When an As dangling bond (backed by one Al, one Ga and one In) with Se in place of the As near the interface of Al2O3 on As-terminated In0.5Ga0.5As(001) (0.8 Å into the In0.5Ga0.5As from interface 2, the lower As-terminated (001) face of In0.5Ga0.5As against Al2O3) is calculated with DFT-HSE06 (remark: one site in one model; shallow levels aren't counted), the q (E_VBM ≤ EF ≤ E_CBM, In₀.₅Ga₀.₅As) is 0.00 e.